Computed values

## clean p(2×2)-reconstructed Si(100) surface with asymmetric (buckled) dimers after uptake of 3.4 H atoms/nm², simulation cell with a 1.18 nm² cross-section parallel to the surface
r2SCAN+rVV10 results
remark: this method missed its lab check on level shifts
valence band maximum of the slab relative to vacuum: -5.16 eV
lowest unoccupied state of the slab, referenced to the vacuum level: -4.43 eV

## 4H-SiC(0001) surface with each outermost Si atom capped by a single H, MoO2Cl2 adsorbed, A = 0.98 nm², P = 10 Pa
transition-state theory on ωB97M-V//r2SCAN+rVV10 results
remark: not checked against measurements; on the hexagonally stacked one of this polytype's two terraces
log10(equilibrium coverage) of the molecularly adsorbed species at 250 °C, as a fraction of sites and with reactions neglected: -9.7